Calculated properties

Calculations on AlGaSe3 (space group Cmc2_1) with DFT-HSE06 yield a calculated E_g^dir of 2.74 eV and a calculated E_g^SOC of 2.55 eV.
Calculations on Cl7Ga2In (space group Pna2_1) with DFT-HSE06 yield a calculated E_g^dir of 4.61 eV and a calculated E_g^SOC of 4.58 eV.
Calculations on CuK3Te2 (space group R-3c) with DFT-HSE06 yield a calculated E_g^dir of 3.16 eV, a calculated E_g^SOC of 2.78 eV and a calculated lowest direct bandgap including spin-orbit interaction of 2.97 eV.
Calculations on Ca8N4Se (space group F-43m) with DFT-HSE06 yield a calculated E_g^dir of 1.29 eV and a calculated E_g^SOC of 1.29 eV.